First-principles data

## clean Pt(111), surface Pt atom (bonded to 9 Pt, and to Cl of the adsorbate; level with the adsorbate-free surface's top heavy atom; one of 6 alike) beside the adsorbed product of the step TiCl3* → TiCl2* + Cl* (earlier: TiCl4 dissociates at its bond to Cl), at a coverage of 0.94/nm²
r²SCAN+rVV10 results
remark: the program warned about the relaxation's electronic state; the product may have lower forms
smallest bond length d(Pt–Pt): 2.69 Å
longest Pt–Pt bond: 2.95 Å
substrate–adsorbate bond distance d(Pt–Cl): 2.48 Å